Simulation summary

compound  system  theory  remark  result
otherwise H-passivated (110) surface of Si  band of the Si-H stretch of SiH bonded to three Si (2 modes per cell) at the reacting site after the step Br* + H* → HBr(g) (at two bonded surface atoms (Ge-Br and Ge-H)), slab model with a cell area of 1.3 nm²  GGA-PBEsol  the product may have lower forms  harmonic wavenumber (intensity-weighted mean) 2078 cm-1
cubic AlAs  (Si_{Al} + Be_{Al}) complex, charge 0, Cs symmetry, local vibrational mode: the 3rd highest of 3  RPBE at r2SCAN's lattice  may lie within the host's longitudinal optical band  harmonic wavenumber (64-site cell, one k-point) 432 cm-1
hydroxyl-covered (0001) face of alpha-Al2O3 with 15.3 bridged OH groups/nm²  band of the symmetric Si-C stretch of CH3 bonded to Si (one mode per cell) at the reacting site after the step O-H* + O-SiMe2(NMe2)* → (O)2SiMe2* + HNMe2 (earlier: SiMe2(NMe2)2 binds at O-H and loses NMe2 as HNMe2), slab model with a cell area of 1.4 nm²  GGA-PBEsol  such values missed their lab check in r2SCAN+rVV10; the product may have lower forms  harmonic wavenumber 691 cm-1
wurtzite GaN  point defect Li_{Ga}, charge -2, C3v symmetry, local vibrational mode: the 6th highest of 7, 2-fold degenerate, in a phonon gap  r²SCAN  its lab check passed, but had no case like this  harmonic wavenumber 425 cm-1; harmonic wavenumber (⁶Li in place of ⁷Li at the defect's Li) 433 cm-1